DFT results

r2SCAN+rVV10 predicts that TiMn₂Te₆ in C2/m ([010], [001] shear strain component = +1.5%) has a DOS within ~0.2 eV of EF of 0.503 states/eV per atom, a spin polarization ratio near the Fermi energy of 42.88 % and a highest spin moment of any atom of 3.398 Bohr magnetons.
DFT (PBEsol) predicts that MgLi2SiS4 in I-42m has an a-axis lattice constant of 5.373 Å, a lattice parameter c of 10.92 Å, a mass density of 2.048 g cm⁻³ and a mean NN distance of 2.242 Å.
DFT (r2SCAN) predicts that ScRuZn₅ in P4/mmm ((001)-plane biaxial strain: -1.2%) has a DOS within ~0.2 eV of EF of 0.552 states/eV per atom, a ΔE vs. the undeformed cell of 1.353 meV per atom and a ⟨σ∥⟩ (tension positive) of -0.997 GPa.
HSE12s gives a 2D slab of WMoO₆ a calculated Eg^dir of 4.030 eV and a hole eff. mass (directional harmonic avg.) of 1.068 m_e.
DFT (r2SCAN) predicts that Ti₂MoGa₂ in P4/mbm has a formation energy from the elements of -0.41 eV atom⁻¹.
GLLB-SC predicts that Föppl-structure LiO (+1.5% [11̄00] uniaxial strain) (remark: doubtful) has a hole eff. mass (directional harmonic avg.) of 2.992 m_e.
AM05 gives Mn₁₆PbGe in C2/m a formation energy from the elements of 0.07 eV atom⁻¹.
rSCAN predicts that Au₃Cu₄Si in P4/mmm (at 3 GPa) has a DOS within ~0.2 eV of EF of 0.279 states/eV per atom.
GFN1-xTB (tight binding) predicts that GaAl3P4 in Pmm2 (-0.75% biaxial strain in the (100) plane) has an average volume per atom of 21.5 Å^3/atom.
DFT (PBEsol) predicts that Ta₃Nb₂WC₆ in P3m1 has an average volume per atom of 10.9 Å^3/atom.
DD-PBE0 gives PAt₃ in R3̄ (+1.5% (0001) biaxial strain, out-of-plane dimension fixed) a calculated Eg^dir of 1.794 eV.
PET-OMat-S (machine-learned potential) predicts that Sc₄AgNi₂Li in R3̄m (remark: without LO-TO splitting) has a highest optical phonon frequency at Γ of 387 1/cm.
SG4 predicts that CaCuSbTe3 in P21/m has a calculated Eg^dir of 0.651 eV.
G0W0+BSE gives BiY2FeO6 in R3 (remark: not the ground state) an Eb^exc of the direct-exciton ground state of 0.561 eV, a spectral position of the lowest-energy bright exciton of 3.680 eV and a n_BSE(589 nm) of 2.218.
DFT (PBEsol) gives Sr₂BiSbO₆ in R3̄ (at 8 GPa) a hole eff. mass (directional harmonic avg.) of 1.130 m_e.
DFT (PBEsol) gives KCdCO3H in P-6m2 an average volume per atom of 13.3 Å^3/atom.